First-principles data

DFT-PBE gives a two-dimensional (2D) nanosheet of SnZnTe2 (strained +3% along both in-plane axes) a lowest Γ-point phonon frequency excluding acoustic modes (imaginary reported as negative) of 21.54 cm^-1.

DFT-PBEsol gives Au in Fm-3m (at 4 GPa) a density of states within about 0.2 eV of the Fermi energy of 0.280 states/eV per atom, an average Fermi velocity of 13.45 10⁵ m/s, an intraband plasma frequency ωp (isotropic average) of 9.032 eV and a ρ0λ averaged over transport directions of 8.244 10⁻¹⁶ Ω m². Measurements on Au (Fm-3m) at ambient pressure find a plasma energy of 8.89 eV (Drude fit to optical data).

LAK predicts that GaAl7N8 in P3m1 (remark: doubtful: it includes the strain energy of another functional's geometry) has a ΔHf of -1.5 eV per atom.

AM05 gives tetragonal CuPt in P4/mmm an average Fermi velocity of 3.981 10⁵ m/s.

DFT-PBEsol gives tetragonal Ca3BN3 in P4/mmm (+2.25% [100] uniaxial strain, lateral dimensions fixed) (remark: doubtful) a hole effective mass (harmonic mean over directions) of 0.621 m0.

DFT-PBE gives monoclinic InScTe3 in Cc a mean distance between the scandium site and the 5 closest atoms of 2.904 Å.

DFT-PBE gives cubic NaLiSiH6 in F-43m (+1% uniaxial strain parallel to [111]) (remark: doubtful) a lowest Γ-point phonon frequency excluding acoustic modes (imaginary reported as negative) of -64.12 cm^-1.

DFT-r2SCAN gives tetragonal Al2S2Te in I4_1md a volume of 26 Å³ per atom.